DFT results

Cadmium on the sulfur site (CdS) in zinc-blende CdS [F-43m, no. 216] (in the growth limit that most favours this defect) was studied in r2SCAN with HSE06 band edges, where its defect formation energy ΔH_D,q (q = +2, E_F = E_V) equals -0.97 eV.
Zinc on the gallium site (ZnGa) in inverse spinel MgGa2O4 [Imma, no. 74] (Wyckoff 4e, fractional coordinates (0, 0.25, 0.63), defect formation energy minimized over allowed chemical potentials) was studied in r2SCAN with HSE06 band edges (remark: further charges may be stable), where its defect formation energy ΔH_D,q (q = 0, E_F = E_V) equals 1.60 eV and its defect formation energy ΔH_D,q (q = -1, E_F = E_V) equals 3.12 eV.